Simulation summary

## otherwise H-covered Si(110), band of the antisymmetric deformation of CH3 bonded to Ga (mixed with the antisymmetric deformation of CH3 bonded to Si; 4 modes per cell) at the reacting site after the step Ga(CH3)3(g) → Ga(CH3)2* + CH3* (at two bonded surface atoms (bare Si and bare Si)), 1.3 nm² cell
r2SCAN+rVV10 results
remark: the product may have lower forms
position of the band's lowest-lying mode in the harmonic approximation: 1431 1/cm
harmonic vibrational frequency of the band's highest mode: 1441 1/cm